First-principles data

Crystal  Space group  Method  Remark  Result
TaCo₂B₄  Immm, #71  GGA-PBEsol  -  density of states within about 0.2 eV of the Fermi level 0.277 states/eV per atom; shear modulus (Hill average) 207.8 GPa; Young's modulus (Hill average) 511.5 GPa; Poisson's ratio (Hill average) 0.231; longitudinal speed of sound in a polycrystal 7.783 km/s; transverse speed of sound in a polycrystal 4.605 km/s
BaAuSn  P6₃/mmc, #194  GGA-PBEsol  -  formation energy -0.7 eV/atom
Nb4Ta3Mo2  P-3m1  r²SCAN  without LO-TO splitting  highest zone-center phonon frequency 217 cm-1
Ca2MgNBi  P4/mmm  DFT-LDA  -  formation energy -1.2 eV/atom